Simulation summary

With HSE06+D3(BJ), we obtain for Ga6S6TeSe2 (space group C2/m) (remark: doubtful: it includes the strain energy of another functional's geometry) an enthalpy of mixing ΔH_mix from the R-3m end members Ga2S2Te and Ga2S2Se of 14.10 meV atom⁻¹.
Calculations on Ga6S6Te2Se (space group C2/m) with DFT-LDA (remark: doubtful: it includes the strain energy of another functional's geometry) yield an enthalpy of mixing ΔH_mix from the R-3m end members Ga2S2Te and Ga2S2Se of 9.448 meV atom⁻¹.